- Ni2ZnC (space group Fm-3m): DFT (PBEsol) density 8.279 g/cm³, mean distance to the nearest neighbour 2.332 Å, lattice constant a 5.386 Å, mean distance from the C site to its 8 nearest neighbours 2.332 Å
- rock-salt PbSe (space group Fm-3m), started as rocksalt: HSEsol calculated smallest direct gap 0.674 eV; vs experimental value: smallest direct gap 0.29 eV (rocksalt, 300 K)
- tetragonal BiCuO2 (space group P4mm), under 2 GPa: DFT (PBEsol) change in volume -2.982 %
- rhombohedral SnMgAs2 (space group R3m), +0.75% strain applied along the [11-20] axis: DFT (PBE) volume 29.3 Å³/atom
- monoclinic Pd2TiZrSi4 (space group Pm), +1% biaxial strain parallel to (100): DFT-LDA calculated band gap 0.00 eV
- monoclinic Pd4SrBaSb4 (space group C2/m): r2SCAN meta-GGA density of states within about 0.2 eV of the Fermi level 0.443 states/eV per atom
- orthorhombic Pd6MoZr (space group Pmm2), at the lattice parameters of ZrMoNi6: WC density of states within about 0.2 eV of the Fermi level 0.533 states/eV per atom
- rhombohedral SnSi3CGe3 (space group R3m): DFT (PBE) volume 20.2 Å³/atom
- 312 MAX phase Ti3C2Ge: DFT (PBEsol) volume 12.0 Å³/atom
- rhombohedral RuTiO3 (space group R3c), -3% biaxial strain parallel to (0001): MACE-MPA-0 (machine-learned potential) energy relative to the unstrained cell 10.82 meV/atom, mean in-plane stress, positive in tension -5.869 GPa
- baddeleyite (zirconium dioxide): DFT (PBEsol) (remark: doubtful) hole mass (harmonic mean over directions) 2.646 m_e
- orthorhombic GaB3As4 (space group Pmm2): revTPSS volume 15.7 Å³/atom
- tetragonal AlCuNi (space group I4mm), +2% biaxial strain parallel to (100), zero out-of-plane strain: LDA (VWN) density of states within about 0.2 eV of the Fermi level 0.455 states/eV per atom, mean Fermi velocity 6.457 10⁵ m/s
- monoclinic Mo4TaTi (space group P2/m): DFT-LDA density of states within about 0.2 eV of the Fermi level 0.715 states/eV per atom
- monoclinic Sb2GaN3 (space group Cm): DFT (PBEsol) volume 16.3 Å³/atom
- monoclinic HfSi2O6 (space group C2), +1.6% biaxial strain parallel to (001), zero out-of-plane strain: DFT (PBE) mean electron mass 0.58 m_e